DFT results

PuHBrCl in R3m; r²SCAN+rVV10; largest on-site spin moment (sphere-integrated): 4.28 μ_B